Calculated properties

dissociative electron ionisation of an isolated CuClBr molecule giving neutral CuCl, Br⁺ and 2 outgoing electrons / r²SCAN-D4//ωB97X-D3(BJ) (remark: not checked against measurements; the double hybrid and the other functionals disagree) / thermodynamic threshold energy at 0 K 14.60 eV
gas-phase dissociative ionization e⁻ + ZnH(tBu) → ZnH⁺ + tBu + 2 e⁻ / CCSD(T)//ωB97X-D3(BJ) (remark: not checked against measurements) / thermodynamic threshold energy at 0 K 10.61 eV
Ga(SiH3)(g) + e⁻ → Ga(g) + SiH3⁻(g) / CCSD(T)//ωB97X-D3(BJ) (remark: not checked against measurements) / thermodynamic threshold energy at 0 K 0.87 eV
gas-phase dissociative ionization e⁻ + GeH2Et2 → GeHEt2 + H⁺ + 2 e⁻ / r²SCAN-D4//ωB97X-D3(BJ) (remark: not checked against measurements) / thermodynamic threshold energy at 0 K 17.08 eV
gas-phase dissociative ionization e⁻ + Se(OH)(OiPr) → Se(OiPr)⁺ + OH + 2 e⁻ / r²SCAN-D4//ωB97X-D3(BJ) (remark: not checked against measurements) / thermodynamic threshold energy at 0 K 11.02 eV
gas-phase dissociative electron attachment e⁻ + SnMe3(NC4H8) → SnMe3⁻ + NC4H8, ligand: pyrrolidino / r²SCAN-D4//ωB97X-D3(BJ) (remark: not checked against measurements) / thermodynamic threshold energy at 0 K 0.87 eV
the gas-phase ion-pair formation e⁻ + InMe2F → InMe2⁺ + F⁻ + e⁻ / PBE0-D3(BJ)//ωB97X-D3(BJ) (remark: not checked against measurements) / thermodynamic threshold energy at 0 K 7.65 eV
H-atom loss on electron ionization of gaseous CF3CH2I (products: CF3CHI⁺ + H + 2 e⁻), parent molecule: 1,1,1-trifluoro-2-iodoethane / CCSD(T)//ωB97X-D3(BJ) / thermodynamic threshold energy at 0 K 13.04 eV
the gas-phase dissociative ionization e⁻ + Sc(OH)3 → Sc(OH)2⁺ + OH + 2 e⁻ / PBE0-D3(BJ)//ωB97X-D3(BJ) (remark: not checked against measurements) / thermodynamic threshold energy at 0 K 11.24 eV
electron-induced heterolytic cleavage of gas-phase YCl into the Y cation and the Cl anion / B2GP-PLYP-D3(BJ)//ωB97X-D3(BJ) (remark: not checked against measurements; a ground state's spin is unsure) / thermodynamic threshold energy at 0 K 7.91 eV
the gas-phase dissociative ionization e⁻ + AlH2(NHMe) → AlH2 + NHMe⁺ (rearranged) + 2 e⁻ / ωB97M-V//ωB97X-D3(BJ) (remark: not checked against measurements) / thermodynamic threshold energy at 0 K 10.33 eV
gas-phase ion-pair formation e⁻ + AlH(SMe) → Al(SMe)⁺ + H⁻ + e⁻ / ωB97M-V//ωB97X-D3(BJ) (remark: not checked against measurements) / thermodynamic threshold energy at 0 K 9.13 eV
the gas-phase dissociative electron attachment e⁻ + Ir(allyl)(CO) → Ir(allyl)⁻ + CO / CCSD(T)//ωB97X-D3(BJ) (remark: not checked against measurements) / thermodynamic threshold energy at 0 K 1.65 eV
loss of neutral BCl2 on electron ionization of gaseous BCl2(OSiH3) to leave a rearranged SiH3O⁺ cation and 2 free electrons / CCSD(T)//ωB97X-D3(BJ) (remark: not checked against measurements) / thermodynamic threshold energy at 0 K 12.60 eV
gas-phase ion-pair formation e⁻ + Fe(CO)3(NCMe) → Fe(CO)2(NCMe)⁻ + CO⁺ + e⁻, NCMe: acetonitrile / B2GP-PLYP-D3(BJ)//ωB97X-D3(BJ) (remark: not checked against measurements; spin-contaminated) / thermodynamic threshold energy at 0 K 15.31 eV
gas-phase dissociative ionization e⁻ + SiF3(OPh) → SiF3 + OPh⁺ + 2 e⁻ / PBE0-D3(BJ)//ωB97X-D3(BJ) (remark: not checked against measurements) / thermodynamic threshold energy at 0 K 13.04 eV
F-atom loss on electron ionization of gaseous MoF6 (products: MoF5⁺ + F + 2 e⁻) / ωB97M-V//ωB97X-D3(BJ) (remark: not checked against measurements) / thermodynamic threshold energy at 0 K 13.77 eV
gas-phase ion-pair formation e⁻ + GaMe(OAc) → GaMe⁺ + OAc⁻ + e⁻ / B2GP-PLYP-D3(BJ)//ωB97X-D3(BJ) (remark: not checked against measurements) / thermodynamic threshold energy at 0 K 7.72 eV
gas-phase dissociative ionization e⁻ + Mo(iPrCp)2 → Mo(iPrCp)⁺ (rearranged) + iPrCp + 2 e⁻ / PBE0-D3(BJ)//ωB97X-D3(BJ) (remark: not checked against measurements) / thermodynamic threshold energy at 0 K 10.90 eV
gas-phase dissociative ionization e⁻ + SnMe3Cl → SnMe3 + Cl⁺ + 2 e⁻ / ωB97M-V//ωB97X-D3(BJ) (remark: not checked against measurements) / thermodynamic threshold energy at 0 K 17.27 eV
gas-phase dissociative ionization e⁻ + Ir(hfac)(C2H4)2 → Ir(hfac)(C2H4) + C2H4⁺ + 2 e⁻, hfac: hexafluoroacetylacetonato / PBE0-D3(BJ)//ωB97X-D3(BJ) (remark: not checked against measurements) / thermodynamic threshold energy at 0 K 12.65 eV
gas-phase dissociative electron attachment e⁻ + Zr(OEt) → Zr + OEt⁻ / PBE0-D3(BJ)//ωB97X-D3(BJ) (remark: not checked against measurements; an atom's spin-orbit lowering may be too small) / thermodynamic threshold energy at 0 K 3.24 eV
the gas-phase dissociative electron attachment e⁻ + Si(SiH3)F2 → SiF2 + SiH3⁻ / ωB97M-V//ωB97X-D3(BJ) (remark: not checked against measurements) / thermodynamic threshold energy at 0 K -0.40 eV
gas-phase dissociative ionization e⁻ + SiCl(NMe2) → SiCl + NMe2⁺ + 2 e⁻ / PBE0-D3(BJ)//ωB97X-D3(BJ) (remark: not checked against measurements; a ground state's spin is unsure; the ion is taken intact, though it has a lower isomer) / thermodynamic threshold energy at 0 K 12.58 eV